DFT results

We ran r²SCAN + T-matrix and Boltzmann transport on a P substitutional on B (PB) in cubic BAs in #216 (charge state 0, 1×10²⁰ defects per cm³) (remark: this method missed its lab check; rough, as its electronic state depends on the k-points) and found that its lattice thermal conductivity at 200 K is 112 W/(m K), its lattice thermal conductivity at 400 K is 87.5 W/(m K) and its lattice thermal conductivity at 600 K is 74.7 W/(m K). When interstitial C in alpha-Al2O3 in R-3c (charge +4, no free-carrier scattering, 1e20 defects/cm³, averaged over directions) is calculated with PBEsol (partly with r²SCAN force constants) + T-matrix and Boltzmann transport (remark: the same calculation in r2SCAN missed its lab check on dopants that give free carriers; the defect's scattering is probably a little low), the lattice thermal conductivity at 200 K is 46.3 W/(m K), the lattice thermal conductivity at 400 K is 20.2 W/(m K) and the lattice thermal conductivity at 600 K is 13.8 W/(m K). When P on Ga's site in zinc-blende GaAs in F-43m (charge +1, 1 unpaired electron, no free-carrier scattering, 1e20 defects/cm³) is calculated with r²SCAN + T-matrix and Boltzmann transport (remark: this method missed its lab check on dopants that give free carriers; the defect's scattering is probably a little low; leaves out scattering by the defect's spin or reorientation), the lattice thermal conductivity at 200 K is 22.8 W/(m K), the lattice thermal conductivity at 400 K is 14.3 W/(m K) and the lattice thermal conductivity at 600 K is 10.5 W/(m K). We ran HSE06 (partly with r²SCAN force constants) + T-matrix and Boltzmann transport on interstitial Mo in 4H-SiC in P63mc (4H polytype, neutral, 1e20 defects/cm³, averaged over directions) (remark: the same calculation in r2SCAN missed its lab check; from a small supercell, whose images affect the defect strongly) and found that its lattice thermal conductivity at 200 K is 239 W/(m K), its lattice thermal conductivity at 400 K is 116 W/(m K) and its lattice thermal conductivity at 600 K is 82.9 W/(m K). We ran PBEsol (partly with r²SCAN force constants) + T-matrix and Boltzmann transport on a Gd substitutional on Al (GdAl) in wurtzite AlN in #186 (charge state 0, defect concentration 1×10²⁰ cm⁻³, orientational average) (remark: the same calculation in r2SCAN missed its lab check) and found that its lattice thermal conductivity at 200 K is 130 W/(m K), its lattice thermal conductivity at 400 K is 86.7 W/(m K) and its lattice thermal conductivity at 600 K is 64.4 W/(m K). We ran PBEsol (partly with r²SCAN force constants) + T-matrix and Boltzmann transport on interstitial H in diamond cubic Si in Fd-3m (charge +1, no free-carrier scattering, 1e20 defects/cm³) (remark: the same calculation in r2SCAN missed its lab check on dopants that give free carriers; rough, as an atom is too loosely held to be harmonic; rough, as it relaxed to another structure than r2SCAN's; that move may be an artifact of one k-point; rough, as its distortion may be an artifact of one k-point) and found that its lattice thermal conductivity at 200 K is 148 W/(m K), its lattice thermal conductivity at 400 K is 67.7 W/(m K) and its lattice thermal conductivity at 600 K is 44.3 W/(m K). When a Sn substitutional on Ga (SnGa) in α-Ga2O3 (defect charge +1, conc. 1E20 cm-3, w/o free-carrier scattering, directional avg.) is calculated with r²SCAN + T-matrix and Boltzmann transport (remark: this method missed its lab check on dopants that give free carriers; the defect's scattering is probably a little low), the lattice thermal conductivity at 200 K is 26.4 W/(m K), the lattice thermal conductivity at 400 K is 11.4 W/(m K) and the lattice thermal conductivity at 600 K is 7.40 W/(m K). When a B substitutional on Al (BAl) in zincblende AlAs (charge state 0, 1×10²⁰ defects per cm³) is calculated with r²SCAN + T-matrix and Boltzmann transport (remark: this method missed its lab check), the lattice thermal conductivity at 200 K is 83.1 W/(m K), the lattice thermal conductivity at 400 K is 43.9 W/(m K) and the lattice thermal conductivity at 600 K is 29.7 W/(m K). When a Sn substitutional on Zn (SnZn) in GaInZnO4 in #160 (orientationally averaged, ordered configuration, 1×10²⁰ cm⁻³ defects in the +2 charge state, without scattering by free carriers) is calculated with PBEsol (partly with r²SCAN force constants) + T-matrix and Boltzmann transport (remark: the same calculation in r2SCAN missed its lab check on dopants that give free carriers; the defect's scattering is probably a little low; the real, disordered material conducts heat much less well), the lattice thermal conductivity at 200 K is 33.2 W/(m K), the lattice thermal conductivity at 400 K is 14.6 W/(m K) and the lattice thermal conductivity at 600 K is 9.37 W/(m K). When a B substitutional on Be (BBe) in α-BeO (defect charge +1, conc. 1E20 cm-3, w/o free-carrier scattering, directional avg.) is calculated with HSE06 (partly with r²SCAN force constants) + T-matrix and Boltzmann transport (remark: the same calculation in r2SCAN missed its lab check on dopants that give free carriers; the defect's scattering is probably a little low), the lattice thermal conductivity at 200 K is 504 W/(m K), the lattice thermal conductivity at 400 K is 196 W/(m K) and the lattice thermal conductivity at 600 K is 126 W/(m K). When a Bi substitutional on In (BiIn) in zincblende InP in #216 (charge state 0, 1×10²⁰ defects per cm³) is calculated with PBEsol (partly with r²SCAN force constants) + T-matrix and Boltzmann transport (remark: the same calculation in r2SCAN missed its lab check; from a small supercell, whose images affect the defect strongly), the lattice thermal conductivity at 200 K is 23.0 W/(m K), the lattice thermal conductivity at 400 K is 13.3 W/(m K) and the lattice thermal conductivity at 600 K is 9.23 W/(m K). When Au on In's site in bixbyite In2O3 in Ia-3 (S6-symmetric In site, charge +2, no free-carrier scattering, 1e20 defects/cm³) is calculated with HSE06 (partly with r²SCAN force constants) + T-matrix and Boltzmann transport (remark: the same calculation in r2SCAN missed its lab check on dopants that give free carriers; the defect's scattering is probably a little low), the lattice thermal conductivity at 200 K is 18.9 W/(m K), the lattice thermal conductivity at 400 K is 8.68 W/(m K) and the lattice thermal conductivity at 600 K is 5.94 W/(m K). We ran HSE06 (partly with r²SCAN force constants) + T-matrix and Boltzmann transport on the Si interstitial (Si_{i}) in cubic AlP (+2 charge state, 1 × 10²⁰ defects per cm³, excluding phonon scattering by free carriers) (remark: the same calculation in r2SCAN missed its lab check on dopants that give free carriers; the defect's scattering is probably a little low; rough, as an atom is too loosely held to be harmonic) and found that its lattice thermal conductivity at 200 K is 49.9 W/(m K), its lattice thermal conductivity at 400 K is 32.2 W/(m K) and its lattice thermal conductivity at 600 K is 24.2 W/(m K). We ran PBEsol (partly with r²SCAN force constants) + T-matrix and Boltzmann transport on Se on As's site in zinc-blende InAs in F-43m (charge +1, no free-carrier scattering, 1e20 defects/cm³) (remark: the same calculation in r2SCAN missed its lab check on dopants that give free carriers; the defect's scattering is probably a little low; the host's gap nearly or wholly closes in this functional) and found that its lattice thermal conductivity at 200 K is 28.8 W/(m K), its lattice thermal conductivity at 400 K is 12.8 W/(m K) and its lattice thermal conductivity at 600 K is 7.76 W/(m K). When an Er substitutional on Si (ErSi) in β-Si3N4 (defect charge -1, conc. 1E20 cm-3, w/o free-carrier scattering, directional avg.) is calculated with PBEsol (partly with r²SCAN force constants) + T-matrix and Boltzmann transport (remark: the same calculation in r2SCAN missed its lab check on dopants that give free carriers; the defect's scattering is probably a little low; this method makes the pure crystal's conductivity far too high), the lattice thermal conductivity at 200 K is 48.9 W/(m K), the lattice thermal conductivity at 400 K is 36.4 W/(m K) and the lattice thermal conductivity at 600 K is 28.9 W/(m K). When diamond (C) is calculated with PBEsol (partly with r²SCAN force constants) + Boltzmann transport (3- and 4-phonon and isotope scattering) (remark: only informally compared with measurements), the lattice thermal conductivity at 200 K is 5090 W/(m K), the lattice thermal conductivity at 300 K is 2320 W/(m K), the lattice thermal conductivity at 400 K is 1550 W/(m K) and the lattice thermal conductivity at 600 K is 955 W/(m K). In experiments on it, the thermal conductivity is 2000 W/(m K) (diamond, type I). We ran HSE06 (partly with r²SCAN force constants) + T-matrix and Boltzmann transport on nitrogen vacancies in zincblende BN (+1 charge state, 1 × 10²⁰ defects per cm³, excluding phonon scattering by free carriers) (remark: the same calculation in r2SCAN missed its lab check on dopants that give free carriers; the defect's scattering is probably a little low; from a small supercell, whose images affect the defect strongly; a lower structure may have been missed; this charge state may not be the stable one) and found that its lattice thermal conductivity at 200 K is 848 W/(m K), its lattice thermal conductivity at 400 K is 338 W/(m K) and its lattice thermal conductivity at 600 K is 271 W/(m K). When Sn on Ga's site in wurtzite GaN in P63mc (charge +1, no free-carrier scattering, 1e20 defects/cm³, averaged over directions) is calculated with r²SCAN + T-matrix and Boltzmann transport (remark: this method missed its lab check on dopants that give free carriers; the defect's scattering is probably a little low), the lattice thermal conductivity at 200 K is 240 W/(m K), the lattice thermal conductivity at 400 K is 122 W/(m K) and the lattice thermal conductivity at 600 K is 83.8 W/(m K). When a H substitutional on P (HP) in zincblende GaP (charge state 0, off-center H resembling a vacancy-interstitial pair, defect density 1e20 cm⁻³) is calculated with HSE06 (partly with r²SCAN force constants) + T-matrix and Boltzmann transport (remark: the same calculation in r2SCAN missed its lab check), the lattice thermal conductivity at 200 K is 46.1 W/(m K), the lattice thermal conductivity at 400 K is 26.2 W/(m K) and the lattice thermal conductivity at 600 K is 19.3 W/(m K). We ran r²SCAN + T-matrix and Boltzmann transport on an As substitutional on Mg (AsMg) in rocksalt MgO (+3 charge state, 1 × 10²⁰ defects per cm³, excluding phonon scattering by free carriers) (remark: this method missed its lab check on dopants that give free carriers; the defect's scattering is probably a little low) and found that its lattice thermal conductivity at 200 K is 58.4 W/(m K), its lattice thermal conductivity at 400 K is 30.6 W/(m K) and its lattice thermal conductivity at 600 K is 20.5 W/(m K). We ran r²SCAN + T-matrix and Boltzmann transport on a substitutional In dopant (InGe) in α-Ge (-1 charge state, 1 × 10²⁰ defects per cm³, excluding phonon scattering by free carriers) (remark: this method missed its lab check on dopants that give free carriers) and found that its lattice thermal conductivity at 200 K is 63.8 W/(m K), its lattice thermal conductivity at 400 K is 33.4 W/(m K) and its lattice thermal conductivity at 600 K is 22.7 W/(m K).